Computed values

[PBEsol on r2SCAN+rVV10 geometries] a shorted capacitor of tetragonal (P4mm) PbZr0.5Ti0.5O3 (001) between V(001) electrodes, 17 cation planes thick, ending in (Zr,Ti)O2, ordered alloy, bcc V strained to fit the film, abrupt single-domain model (remark: the same calculation in HSE06 missed its lab check; the electrode is strained by up to 5.3%; carriers spilled into the film in r2SCAN+rVV10, so barriers and fields reflect a pinned band edge, not the interface; electrons in the film probably pin an interface's barrier): φBn at the interface where P points from the electrode into the film = 0.05 eV, electron barrier Φe at the interface with positive bound polarization charge = -0.18 eV, hole SBH at the interface on the tail side of the polarization vector = 2.34 eV, hole injection barrier at the electrode to which the polarization points = 2.57 eV
[LDA on r2SCAN+rVV10 geometries] (111)-oriented polar orthorhombic Hf0.5Zr0.5O2 (space group Pca2_1) between short-circuited (0001)-oriented ruthenium electrodes, 6 cation planes thick, ordered alloy, hcp Ru strained to fit the film, abrupt single-domain model, polarization counted from cubic fluorite, with Zn in place of all the outermost cations and 1 O removed for each outermost cation at its top interface, polarized away from the top interface (remark: the same calculation in HSE06 missed its lab check): φBn at the interface where P points from the electrode into the film = 2.55 eV, electron barrier Φe at the interface with positive bound polarization charge = 1.64 eV, hole SBH at the interface on the tail side of the polarization vector = 1.41 eV, hole injection barrier at the electrode to which the polarization points = 2.31 eV
[spin-polarized r2SCAN+rVV10 on geometries relaxed without spin] polar Pca2_1 Hf0.5Zr0.5O2(001) slab between the Ti faces of two TiN(111) electrodes shorted together, t = 8 cation planes, cation-ordered alloy, rock-salt TiN strained to lattice-match the film, sharp single-domain model, P measured from the cubic fluorite phase, 1/2 O vacancies per outermost cation at the top interface, P directed toward the top interface (remark: the same calculation in HSE06 missed its lab check; the film became distorted at an interface): φBn at the interface where P points from the electrode into the film = 0.93 eV, electron barrier Φe at the interface with positive bound polarization charge = 0.45 eV
[HSE06 band edges on the r2SCAN+rVV10 line-up] polar Pca2_1 ZrO2(001) slab between the N faces of two TiN(111) electrodes shorted together, 8 cation monolayers, rocksalt TiN epitaxially strained to the ferroelectric, atomically sharp interfaces, monodomain, P referenced to the Fm-3m fluorite phase (remark: this method missed its lab check; an electrode reconstructed): φBn at the interface where P points from the electrode into the film = 2.80 eV, electron barrier Φe at the interface with positive bound polarization charge = 4.39 eV, hole SBH at the interface on the tail side of the polarization vector = 2.79 eV, hole injection barrier at the electrode to which the polarization points = 1.20 eV